DFT results

reduced-density amorphous InGaZnO$_{4}$ (ρ = 5.24 g cm⁻³), O atom (bonded to 3 In and 1 Zn; 2.60 Å from the defect) at interstitial H (charge -1; as H on metal; nearest metals Zn at 1.8 Å, In at 1.9 Å, In at 2.8 Å, Ga at 2.8 Å and In at 3.1 Å); r²SCAN (remark: such values missed their lab check; a learned potential made the glass; usually not the lowest form at this charge); ¹⁷O quadrupolar coupling constant C_Q: 3.16 MHz; EFG asymmetry parameter η: 0.89